{"compound": "ordered Mg0.75Zn0.25O", "space_group": "P4/mmm, #123", "method": "DFT-PBEsol", "E_f [eV/atom]": -2.5}
{"compound": "TaNb2VN4", "space_group": "P3m1, #156", "method": "DFT-HSE06", "remark": "doubtful: it includes the strain energy of another functional's geometry", "E_f [eV/atom]": -1.2}